| crystal | space group | system | method | remark | result |
|---|---|---|---|---|---|
| Si0.75Ge0.25(001)/SiO2 interface with Si0.75Ge0.25 pseudomorphically strained to Si | - | Si dangling bond (backed by two Si and one Ge, a centre of the Pb family) near the interface, 0.9 Å into the Si0.75Ge0.25 from interface 1, total charge 0, reaction: Si-Cl + H2O → Si-OH + HCl | RPBE + transition-state theory with a kT/h prefactor | one path at one site in one model; not checked against measurements | log10 of the ZPE-corrected forward rate constant in s⁻¹ at 125 °C 5.3; log10 of the ZPE-corrected forward rate constant in s⁻¹ at 400 °C 8.7; base-10 logarithm of the reverse rate constant (s⁻¹) including zero-point energy at 125 °C 10.4; base-10 logarithm of the reverse rate constant (s⁻¹) including zero-point energy at 400 °C 11.6 |
| OH-terminated amorphous SiO2 (4.1 OH nm⁻²) | - | C atom (in C2H4; bonded to 2 H and C, and to O of the surface) of reacted C2H4 (inserted into a surface Si-O bond), adsorbed at a surface density of 0.69 × 10¹⁴ per cm² | HSE06 ΔSCF on r²SCAN+rVV10 geometries | not checked against measurements; one small patch, and a learned potential made the glass; the surface is metastable, as it has a lower form; other products may be lower | C 1s core-electron binding energy shift (ΔCEBE) relative to C bound to 2 H and C in an isolated C2H4 molecule 1.69 eV |
| one Ir atom on free-standing graphene with a six-atom hole (one ring) whose 6 rim atoms each carry one F | - | where it lands, in a periodic sheet of 72 atoms | r²SCAN+rVV10 | - | work function of the atom-bearing side 4.20 eV |
| amorphous InGaZnO4 of low density (5.53 g/cm³) | - | O atom (bonded to 1 In and 2 Ga; 2.76 Å from the defect) (the lower in shift of 2 such) at an O vacancy holding two H (charge +2; as one H on metal and a hydroxyl; the missing O was bonded to 2 In, 1 Ga and 1 Zn; nearest metals Ga at 1.7 Å, Zn at 2.0 Å, In at 2.6 Å, In at 2.9 Å and Ga at 3.1 Å) | DFT-r2SCAN | not checked against measurements; a learned potential made the glass; without the cell's charged background, about 0.2 eV higher per unit of positive charge; with the core hole its sign may differ | initial-state O 1s binding energy relative to the average for oxygen in the defect-free film 0.71 eV; ΔE_B(O 1s, initial state) with respect to the same site in the defect-free cell -0.14 eV |
| ZrN | Fm-3m | Cu migration by the vacancy mechanism, on N's site, paired with a vacancy of N | optB86b-vdW on r²SCAN geometries | not checked against measurements | binding energy of the solute–vacancy pair (positive values mean binding) 0.09 eV |
| SiF3-OSi(OH)3 + 2 HF reaction (aqueous, Si-O cleavage, SiO2 cluster model) | - | reactants plus 3 explicit H2O, preformed etchant complex conc. 1 M, associative mechanism | LC-ωPBE-D3(BJ)/SMD//B3LYP-D4 | this method missed its lab check | Gibbs free energy barrier at 25 °C (largest rise from the reactants or any preceding minimum) 40.6 kJ mol⁻¹; decadic logarithm of the Eyring–Polanyi rate per bond in s⁻¹ at 25 °C with the pre-formed etchant complex at 1 mol dm⁻³ 5.7 |
| SiC | P63mc | Sn on Si's site at the Si core of the basal 30° Shockley partial, 4H polytype, Burgers vector 1/3⟨1-100⟩, line along ⟨11-20⟩, glide plane (0001), core structure: glide set, with its core atoms paired along the line, one defect per 12.3 Å of line | HSE06 on r²SCAN geometries | not checked against measurements | stable q (core site, E_F − E_V = E_g/2) 0.00 e; thermodynamically stable defect charge state in bulk, midgap Fermi level 0.00 e |
| second intermediate in the aqueous cleavage of the Si-N bond of Si(NH2)2-NH in the ring Si(NH2)2NH(SiH2NH)2 (a cluster model of silicon nitride) by water (helped by H3PO4) | - | 3 further explicit waters, etchant at 1 mol/L, associative path; at this point: adduct | ωB97M-V/SMD//B3LYP-D4 | - | Wiberg bond index (WBI) for the Si-N bond to the departing group 0.71; partial charge on the central Si from IAO population analysis 1.74 e; IAO charge q(N) of the leaving atom -1.18 e; Si–O Wiberg index for the newly created bond 0.75 |
| bare Rh(111) | - | C atom (in C2H6NSi; bonded to 3 H and N; one of 2 alike) of reacted SiH3(NMe2) (split into C2H6NSi (on Rh) and 3 × H (on Rh)), coverage 1.01 per nm² | r²SCAN+rVV10 | other products may be lower | d_min(C–H) 1.09 angstrom; maximum C–H bond length 1.10 angstrom; C–N bond length 1.45 angstrom; z coordinate relative to the highest non-hydrogen atom of the slab without adsorbate 4.2 angstrom |
| gas-phase dissociation SiMe3(OMe) → SiMe2(OMe) + CH3 | - | - | B2GP-PLYP-D3(BJ)//ωB97X-D3(BJ) | not checked against measurements | energy required to break the bond at T = 0 K 3.89 eV |
| amorphous In-Ga-Zn oxide (In:Ga:Zn = 2:1:1) | - | O atom (bonded to 1 In and 2 Ga at 1.82 to 2.21 Å), defect-free, quenched sample 1 | DFT-r2SCAN | such values missed their lab check; a learned potential made the glass | ¹⁷O quadrupolar coupling constant C_Q 5.10 MHz; η_Q 0.59 |
| Si-I | - | C-N pair (C_i–N_i), charge -1, Cs symmetry, local vibrational mode: the 4th highest of 6 | DFT-r2SCAN | - | fraction of the mode's kinetic energy localized on the defect's N atom 0.68; mode KE fraction on one Si (1.74 Å from defect N) 0.22; mode KE fraction on one Si (1.77 Å from defect N) 0.06; mode KE fraction on one Si (1.71 Å from defect N) 0.02; angle between ⟨100⟩ and the displacement of the defect N atom 24 ° |
| the reaction CHNH* → CNH* + H* on Ru(10-11) | - | - | r²SCAN+rVV10//rev-vdW-DF2 | the same calculation in rev-vdW-DF2 missed its lab check | reaction barrier measured from the adsorbed reactant 0.67 eV |
| free-standing (010) slab of monoclinic (P21/c) HfO2 with 6 cation layers | - | each face with 1 extra O in peroxide form per 26 Å² surface cell | r²SCAN+rVV10 | not checked against measurements | in-plane cation–anion polar displacement magnitude δ_∥ at the film center 0.056 angstrom; unsigned cation–anion polar displacement along the film normal at mid-thickness 0.000 angstrom |
| orthorhombic ZrO2 | Pca2_1, #29 | interstitial Li | r²SCAN with HSE06 band edges + a polaron self-interaction correction | the carriers may be the host's own; a lower state may be missing; such peaks were too low in GaN | luminescence peak if a centre of charge 0 captures a hole radiatively 3.89 eV |
| out-diffusion of oxygen at the stepped (211) surface of iridium | - | O coverage 9.6 atoms/nm² (7 per cell), most weakly bound atom moving from its most stable subsurface site (depth ≤ 2.15 Å) to its most stable surface site, the rest staying adsorbed | rev-vdW-DF2 | not checked against measurements; metastable, as a structure with another adatom moved lies lower; the saddle leads to a state with another adatom moved | E_a (overall, without ZPE) 0.07 eV |